Formula  Space group  Case  Method  Result  lab value
SmNi2Ge2  #139  -  r²SCAN  calculated density 8.40 g/cm³; E_hull (compound itself excluded from the hull) -46 meV/atom; DOS at the Fermi level 0.64 per eV per atom  -
CuMg2GaSe4  #82  temperature: 600, bands: hse06, carriers: electrons, doping: 19  perturbation theory (r2SCAN)  ε∞ used in AMSET 6.0  -
Na2AgSb  #63  -  phonons at Γ and the response to a field (r2SCAN)  AMSET input static dielectric constant ε0 16.1; effective phonon energy for polar optical scattering 19 meV  -
Au2Al2Sn  #194  -  r²SCAN  calculated density 9.46 g/cm³; E_hull (compound itself excluded from the hull) 9 meV/atom; cohesive energy per atom 3.79 eV per atom; DOS at the Fermi level 0.25 per eV per atom  -
SrMg2N2  #164  -  HSE06  atomic volume 14 Å³/atom  -
SrAl2S4  #166  -  HSE06  theoretical min. direct gap 2.48 eV; theoretical fundamental gap including spin–orbit effects 2.44 eV  -
Bi4Sb3Te  #6  -  r2SCAN+rVV10  atomic volume 33 Å³/atom  -
In3Te2  #166  -  vdW-DF3-opt2  formation energy from the elements -0.3 eV per atom  -
Ge2N3H  #36  -  HSE06  theoretical band gap 4.6 eV  -
fluorite HfO2  -  -  r2SCAN+rVV10  magnetic moment per atom 0.0 Bohr magnetons per atom  -
chalcopyrite ZnSiAs2  I-42d  -  r2SCAN+rVV10  calculated density 4.75 g/cm³; E_hull (compound itself excluded from the hull) -111 meV/atom; cohesive energy per atom 3.42 eV per atom  density 4.69 g/cm³ (298 K, pycnometry)
LiSr3TaO6  #167  -  HSE06, with a core hole  largest O 1s core-level shift between sites in HSE06 0.00 eV  -